Computed values

- Ba2TiPbO6 in #99: GGA-PBE (remark: doubtful) average high-frequency dielectric constant 5.860, isotropically averaged refractive index n(λ → ∞) 2.421